Calculations on a Zn atom occupying a Bi lattice site (Zn_Bi) in orthorhombic SBT in Cmc21, no. 36 with DFT (r2SCAN) yield a Bader charge on Zn for defect charge state q = +3 of 1.34 e, a Bader charge on Zn for defect charge state q = +2 of 1.37 e and a Bader charge on Zn for defect charge state q = -1 of 1.35 e.